| formula | symmetry | case | method | remark | result |
|---|---|---|---|---|---|
| MnP-type NiSi(010) / CsCl-type RhAl(110) junction | - | from bottom to top, interface supercell of 4:9 surface cells, strain no more than 2.1%, close-packed rows 9° off those of the crystal before | DFT-r2SCAN | this method missed its lab check; an idealized interface | interfacial work of adhesion between the NiSi underlayer and the RhAl overlayer 3.04 J m-2 |
| W–O bond cleavage in WO2(OH)-OWO2OH (a cluster model of WO3) by HCl in aqueous solution | - | 3 additional explicit water molecules, 1 M preassociated etchant, incoming ligand binds to the metal first | ωB97M-V/C-PCM//B3LYP-D4 | this method missed its lab check; no saddle was found, so a constrained structure stands in for it; in ωB97M-V/SMD it lies below a neighboring minimum, so is no barrier from that side; includes the metal's uptake of water; the metal may hold too few waters; forms with a further bridge, which can be much lower, were left out | G(TS3, W-O breaking) − ΣG(isolated reactants) at 25 °C -18.2 kJ/mol |
| hydroxylated α-cristobalite SiO2(101) (4.9 OH/nm², single silanols) | - | etch step (*O)3SiCl + HCl(g) → (*O)2SiCl2 + *OH (HCl breaking the Si-O back bond), simulation cell of 1.63 nm² | HSE06-D3(BJ)//r²SCAN+rVV10 with a ωB97M-V cluster correction | not checked against measurements | initial-state adsorption energy E_ad (negative for binding) -0.35 eV; energy change on forming the product from the separated reactants 0.93 eV |
| amorphous In-Ga oxide (In:Ga = 3:1) | - | O atom (bonded to 3 In and 1 Ga at 1.93 to 2.30 Å), defect-free, quenched sample 1 | HSE06 on r²SCAN geometries | such values missed their lab check; a learned potential made the glass | nuclear quadrupole coupling constant C_Q of ¹⁷O 2.64 MHz |
| gas-phase dissociation AlCl(NMe2)2 → AlCl(NMe2) + NMe2 | - | - | PBE0-D3(BJ)//ωB97X-D3(BJ) | not checked against measurements | bond cleavage energy at 0 K 3.67 eV |
| HfZrO4 | Cmmm | Er on Hf's site | DD-RSH-CAM | a lower state may be missing; a further charge may be stable; this method missed its lab check | minimum stable charge state -1 e |
| a-SiCN:H (21 at.% H, Si46N32C26H28) | - | one Xe atom, deepest energy well in a single cell, centered 2.56 Å from the closest atom of the undisturbed matrix, with a closest contact of 2.65 Å between Xe and H | r²SCAN+rVV10 | not checked against measurements; the glass is a bond-switching model | binding energy of the dissolved species in the host (free gas as zero, negative if bound) -0.37 eV; ZPE correction to E_sol 0.01 eV |
| polar orthorhombic (Pca21) HfO2 with Er on 12.5% of the cation sites and compensating vacancies on 3.12% of the O sites | - | fully relaxed Hf28Er4O62 supercell, one special quasi-random structure | r²SCAN+rVV10 | not checked against measurements | one third of the trace of the optical dielectric tensor 4.60 |